Simulation summary

compound  system  theory  remark  removal energy (at the easiest site found, with any ligands taken from the surface) [eV]
initially bare Cu(100), after adsorbing 3.9 Br per nm²  removal of one surface atom as CuBr(g), 1.01 nm² cell  rev-vdW-DF2//r2SCAN+rVV10  not checked against measurements; an upper bound  3.97
TiN(111), with a full layer of O in the places of the next N  removal of one surface atom as Ti(g), 0.93 nm² cell  r2SCAN+rVV10  not checked against measurements; an upper bound  8.48